r2SCAN run on Cl-doped amorphous In-Zn-O (one Cl_O, In:Zn = 1:5), site mean (remark: a learned potential made the glass; not checked against measurements; the sites that gave a value needn't be typical; some of the neutral vacancies are shallow in r2SCAN, and may ionise in a larger cell) finished: Fermi level, counted upwards from the conduction band minimum, at which the ion takes two electrons and parts into a neutral O vacancy and a distant ion (charge +1) = 1.07 eV
LC-ωPBE-D3(BJ)/SMD//B3LYP-D4 with no outer waters run on aqueous conversion of [Co(C2H4NO2)3]⁻ (octahedral, quartet, ligand bound by 3 amine N and 3 carboxyl O) to [Co(C2H4NO2)3]⁻ (square pyramidal, doublet, ligand bound by 3 amine N and 2 carboxyl O), ligand, in any protonation state: glycinate (remark: not checked against measurements) finished: standard Gibbs energy change at 25 °C = 49.2 kJ/mol
DD-PBE0 + transition-state theory with r2SCAN prefactors run on hydrogen interstitial (H_i) in a-In-Ga-Zn-O with In:Ga:Zn = 2:1:1, sample-averaged (remark: a learned potential made the glass; the activation energy is too high, to judge by measurements) finished: log10 of the defect's diffusivity in cm²/s (charge +1, at 100 °C) = -18.3, log10 of the defect's diffusivity in cm²/s (charge +1, at 200 °C) = -14.7
ωB97X-D3(BJ) run on gaseous RuO(SiCl2F)F3 (remark: a species has a lower, rearranged form) finished: dipole moment = 2.83 D
optB88-vdW//rev-vdW-DF2 run on atomic Cl adsorbed on Si-terminated PtSi(011) (axes b < a < c) precovered with 4.4 PF3 per nm², 1.58 nm² cell (remark: the same calculation in rev-vdW-DF2 missed its lab check on clean surfaces; the layer has a lower arrangement that the search missed; the search may have missed a lower arrangement of the layer) finished: adsorption energy (negative if bound) = -3.80 eV
HSE06 run on α-Al2O3 (#167), point defect Ir(Al), charge +3, spin 3/2, about C3 symmetry, nucleus: Al with 6 O at 1.78 to 2.15 Å, 2.79 Å from the atom with the most spin (remark: the isotropic part lacks core polarization) finished: principal ²⁷Al hyperfine value (smallest in size) = -0.11 MHz, principal ²⁷Al hyperfine value (middle in size) = -2.21 MHz, principal ²⁷Al hyperfine value (largest in size) = -2.21 MHz
HSE06-D3(BJ)//r2SCAN+rVV10 run on otherwise clean GaSb(110), reaction PH3(g) + Cl* → PH2* + HCl(g) (exchange with a surface group; the molecule's H atom bonds to the surface group's Cl atom, and the rest of the molecule stays on the surface) at a surface Ga atom, a neighbouring Sb bears H, 1.58 nm² cell (remark: not checked against measurements; the saddle may be that of another motion) finished: activation barrier (from the adsorbed state) = 1.18 eV, transition-state energy (relative to the separated reactants) = 0.03 eV, reverse barrier (from the adsorbed products) = 0.00 eV, overall barrier (largest rise from any state to a later one, desorption included) = 1.78 eV
r2SCAN+rVV10 run on aminated monoclinic HfO2(001), with 3.8 bridging NH2 and 3.8 bridging OH per nm², surface N atom (bonded to 2 H and Hf, and to F of the adsorbate; 1.1 Å above the adsorbate-free surface's top heavy atom) beside reacted F2 (split into F (on N) and F (on Hf)), coverage 0.95 per nm² (remark: the surface is metastable, as it has a lower form; other products may be lower) finished: bond length N-H = 1.02 Å, bond length N-Hf = 2.41 Å, bond length N-F (to the adsorbate) = 1.43 Å
r2SCAN+rVV10 run on initially clean Pd(111) after adsorption of 11.4 F atoms per nm², removal of one surface atom as Pd(g), cell area 0.79 nm² (remark: not checked against measurements; a rebuilt layer, which a real surface needn't reach; an upper bound; its electronic state is in doubt; r2SCAN+rVV10's magnetism here may be an artefact) finished: removal energy (at the easiest site found, with any ligands taken from the surface) = 4.80 eV
PBE0-D3(BJ) on r2SCAN+rVV10 geometries run on glassy HfAl2O5, reaction Al-O + H2 → Al-H + H-O of one molecule with one Al-O bond, for one 1.66 Å Al–O bond chosen for its low-energy transition state, attacked Al coordinated by 4 O, leaving O by 2 Al, Al–O–Al angle 139° (remark: a learned potential made the glass; the attacked bond doesn't fully break) finished: computed gap of the cell at Γ (at the transition state) = 5.55 eV, computed gap of the cell at Γ (in the product) = 5.81 eV
HISS run on a P vacancy near the interface of HfO2 on In-terminated InP(001), 8.0 Å into the InP from interface 1, the upper cation-terminated (001) face of InP against HfO2, at a site bonded to 4 In (remark: one site in one model; a metastable level in HSE06; not converged with the cell's size; the same calculation in HSE06 missed its lab check) finished: transition level above valence band of InP (+3/+2) = 0.62 eV, transition level above valence band of InP (+2/+1) = 0.27 eV, transition level above valence band of InP (+1/0) = 1.44 eV
LDA on r2SCAN+rVV10 geometries run on free-standing wz-AlN(10-10) (bulk space group P6_3mc, thickness of 6 cation layers), unpassivated slab, 3×2 in-plane supercell, 1 Lu in place of Al per 92 Å², dopants in the second cation plane (remark: the same calculation in r2SCAN+rVV10 missed its lab check) finished: segregation energy from the film's middle (negative if favorable) = -0.219 eV per Lu
HSE06-D3(BJ)//r2SCAN+rVV10 run on clean Ge(001)-(2×1), reaction NH3(g) → NH2* + H* (dissociative adsorption; NH2 goes to the Ge atom and H to the Sn atom) at neighbouring atoms of two dimers in one row (bare Ge and bare Sn), surface supercell of 2.56 nm² (remark: not checked against measurements) finished: adsorption energy before reaction (negative if bound) = -1.18 eV, reaction energy (from the separated reactants to the product) = -0.30 eV
r2SCAN+rVV10 run on single-layer GaInSSe2 with the α-In2Se3 structure, layer sequence Se–Ga–S–In–Se from the bottom, the polar form is the one with its fourfold metal below, uniform polarization reversal at fixed lattice, at the transition state (remark: not checked against measurements) finished: shortest Ga-Se distance (Ga with 6 neighbors) = 2.52 Å, longest Ga-Se distance (Ga with 6 neighbors) = 2.55 Å, shortest Ga-S distance (Ga with 6 neighbors) = 2.58 Å, longest Ga-S distance (Ga with 6 neighbors) = 2.79 Å, In-S distance (In with 4 neighbors) = 2.39 Å, shortest In-Se distance (In with 4 neighbors) = 2.59 Å
r2SCAN run on β-Si3N4(0001) with Si–H and NH densities of 6.0 and 6.0 nm⁻², one impact of a neutral 50 eV Ar atom, perpendicular incidence, path 0.10 Å from H lying 0.6 Å above the top and 0.53 Å from N lying 0.2 Å below the top, slab temperature 0 K (remark: not checked against measurements; a longer run might end differently; one trajectory, not a mean) finished: lasting energy change (of the relaxed slab and whatever left it, at rest, over the untouched slab and the free projectile) = 9.76 eV
RPBE//rev-vdW-DF2 run on elementary step Mo(acac)3* → Mo(acac)2* + acac* on Mo(110) with 4.6 CH3 nm⁻² preadsorbed, 1.75 nm² cell, acac: acetylacetonate (remark: it binds differently on the clean surface) finished: energy of the transition state less that on the clean surface, both relative to the gas = 4.00 eV
HISS run on HfZrO4 (Pc), vacancy of O next to interstitial H, on the O site with 2 Hf + 2 Zr neighbours at a mean 2.19 Å, net spin 0 μB at charge -1 and 1 μB at charge -2, in a metastable form at charge -2 (remark: from an extrapolated curve; such barriers missed their lab check, and real ones can be far lower) finished: classical capture barrier from the configuration-coordinate curves (electron capture at charge -1) = 0.04 eV, Marcus capture barrier (electron capture at charge -1) = 0.05 eV
r2SCAN run on a-In–Ga–Zn–O with cation ratio In:Ga:Zn = 1:3:6, O atom (bonded to 1 Ga and 2 Zn; 2.90 Å from the defect) at an O vacancy (charge 0; the missing O was bonded to 1 Ga and 3 Zn; nearest metals Zn at 1.4 Å, Ga at 1.6 Å, Zn at 2.4 Å, Zn at 2.6 Å and Zn at 3.3 Å) (remark: such values missed their lab check; a learned potential made the glass; includes a lasting rearrangement of the glass) finished: quadrupole coupling C_Q of ¹⁷O = 5.65 MHz, field-gradient asymmetry η = 0.61
HSE06 on r2SCAN geometries run on a-In–Ga–Zn–O with cation ratio In:Ga:Zn = 1:1:2, Ga atom (bonded to 4 O; 3.18 Å from the defect) at interstitial H (charge +1; as a hydroxyl; nearest metals Zn at 2.3 Å, Zn at 2.4 Å, Ga at 2.8 Å, Zn at 3.1 Å and Ga at 3.2 Å) (remark: such values missed their lab check; a learned potential made the glass) finished: quadrupole coupling C_Q of ⁷¹Ga = 20.9 MHz
DD-PBE0 on HSE06 geometries run on β-Ga2O3 (#12), point defect K(Ga), charge -1, spin 1/2, on the Ga site with 6 O at a mean 2.00 Å, about C1 symmetry, nucleus: O with 3 Ga at 1.85 to 1.97 Å, 2.5 Å from the atom with the most spin (remark: this charge is never the stable one) finished: isotropic ¹⁷O hyperfine coupling a = -33.6 MHz, axial ¹⁷O hyperfine coupling b (A∥ = a + 2b) = -19.8 MHz, quadrupole coupling eQVzz/h of ¹⁷O = 3.45 MHz, net spin on the atom (in its Voronoi cell) = 0.112 electrons
ωB97M-V/SMD//B3LYP-D4 with no outer waters run on the aqueous conversion of [Fe(C6H5O7)(OH)(H2O)2]²⁻ (octahedral, quintet, ligand bound by 1 alcohol OH and 2 carboxyl O, protonated at coordinated alcohol O) to [Fe(C6H5O7)(OH)(H2O)3]²⁻ (octahedral, quintet, ligand bound by 1 alcohol OH and 1 carboxyl O, protonated at coordinated alcohol O), balanced by liquid water; ligand, in any protonation state: citrate (remark: not checked against measurements) finished: standard Gibbs energy change at 25 °C = 31.7 kJ/mol
HSE06-D3(BJ)//r2SCAN+rVV10 run on H/Ge(110) at a coverage of one H on every top-layer Ge atom, etch step (*Ge)(*GeH)2Ge• + Br2(g) → (*Ge)(*GeH)2GeBr + Br(g) (the dangling bond taking Br from Br2), in-plane cell area of 1.36 nm² (remark: not checked against measurements; its electronic state is in doubt) finished: desorption energy of the gaseous product = 0.44 eV
r2SCAN+rVV10 run on SiMe3Cl adsorbed on α-quartz SiO2(10-10) with 7.6 vicinal silanols per nm², coverage 0.76 per nm², intact finished: deformation energy of the surface = 0.11 eV, deformation energy of the adsorbate = 0.02 eV, interaction energy of the deformed adsorbate and surface = -0.58 eV, nonlocal dispersion term of the adsorption energy = -0.25 eV
r2SCAN+rVV10//rev-vdW-DF2 run on CC(O)CCO* → CC(C)O* + CO* on Ir(100) (remark: the same calculation in rev-vdW-DF2 missed its lab check) finished: activation barrier from the adsorbed reactant = 0.39 eV
ωB97X-D3(BJ) run on transition state of the gas-phase abstraction Ti(CH3CH(CH3)O)4 + CH3 → Ti(CH3CH(CH3)O)3(CH3C(CH3)O) + CH4, on the doublet potential energy surface finished: magnitude of the imaginary frequency = 1391 cm-1, total Hirshfeld charge on the first reactant's atoms = 0.03 e, net spin population on the first reactant's atoms = 0.45
HSE06//r2SCAN+rVV10 run on GaN(10-10), with one NH2 on each top Ga and one H on each top N, after adsorbing 4.1 HCl per nm², removal of one surface atom as GaCl3(g), 0.99 nm² cell (remark: not checked against measurements; an upper bound) finished: removal energy (at the easiest site found, with any ligands taken from the surface) = 3.83 eV
harmonic transition-state theory on r2SCAN+rVV10//rev-vdW-DF2 run on NbF5* dissociation into NbF4* and F* on Si-terminated NbSi2(10-12) with 7.8 preadsorbed Cl atoms per nm², A = 1.53 nm² (remark: the same calculation in rev-vdW-DF2 missed its lab check on clean surfaces' barriers; the layer has a lower arrangement that the search missed; the surface itself rearranges; counts from the reactant's rearranged layer; any barrier to entering the layer is left out; may be too fast, as any rise to the separated fragments isn't counted) finished: log10 of the reaction probability per collision from the gas (300 °C, if the layer doesn't block it) = -2.4
PBE0-D3(BJ)//ωB97X-D3(BJ) run on the gas-phase insertion Sn(CH3)4 + GeH2 → Sn(GeH2CH3)(CH3)3 finished: reaction enthalpy at 298 K = -215.3 kJ/mol
r2SCAN run on amorphous In-Ga mixed oxide with a molar In-to-Ga ratio of 3:1, O atom (bonded to 2 In and 1 Ga; 3.67 Å from the defect) at an O vacancy holding one H (charge -1; as H on metal; the missing O was bonded to 3 In and 1 Ga; nearest metals In at 1.9 Å, In at 2.0 Å, Ga at 2.1 Å, In at 2.7 Å and Ga at 3.7 Å) (remark: such values missed their lab check; a learned potential made the glass; it may ionize in a larger cell; metals trap two of the electrons, and in HSE06 such forms are almost never as stable as charge +1) finished: quadrupole coupling C_Q of ¹⁷O = 3.39 MHz, field-gradient asymmetry η = 0.10
r2SCAN ΔSCF on r2SCAN+rVV10 geometries run on hydroxylated monoclinic ZrO2(-111) surface (4.5 bridging OH/nm²), surface Zr atom (bonded to 7 O, and to O of the adsorbate; 1.7 Å below the adsorbate-free surface's top heavy atom) beside intact adsorbed Si(OEt)4, adsorbed at an areal density of 0.75/nm² (remark: its lab check passed, but had no case like this; a bond of the surface opens; less sure for a transition metal in a compound) finished: core-level Zr 3d5/2 binding-energy shift (relative to the substrate's own line) = 0.30 eV, initial-state part of the Zr 3d5/2 shift (relative to the substrate's own line) = 0.26 eV, final-state (screening) part of the Zr 3d5/2 shift (relative to the substrate's own line) = 0.04 eV
rev-vdW-DF2 run on the reaction TaCl5* → TaCl4* + Cl* on Si-terminated TaSi2(10-12) precovered with 13.8 H per nm², 1.53 nm² cell (remark: this method missed its lab check on clean surfaces' barriers; the surface itself rearranges; any barrier to entering the layer is left out) finished: energy of the transition state relative to the gas-phase reactant = 0.02 eV
harmonic transition-state theory on r2SCAN+rVV10//rev-vdW-DF2 run on elementary step Ni(CO)4* → Ni(CO)3* + CO* on NiSi(111) (Ni/Si termination) precovered with 3.5 CH3 per nm², A = 1.16 nm² (remark: the same calculation in rev-vdW-DF2 missed its lab check on clean surfaces' barriers; the layer rearranges into a higher form than its reference, and a lower one may exist; may be too fast, as any rise to the separated fragments isn't counted) finished: log10 of the forward rate constant in s⁻¹ (200 °C) = 7.8, log10 of the forward rate constant in s⁻¹ (300 °C) = 8.5, log10 of the forward rate constant in s⁻¹ (400 °C) = 8.9, log10 of the reaction probability per collision from the gas (300 °C, if the layer doesn't block it) = -4.3